InGaZnO₄ in the amorphous state, O atom (bonded to 2 In, 1 Ga and 1 Zn at 1.93 to 2.27 Å) (the lower in coupling of 2 such), no defects, quench #6
functional: HSE06 on r2SCAN geometries
remark: such values missed their lab check; a learned potential made the glass
¹⁷O C_Q: -2.33 MHz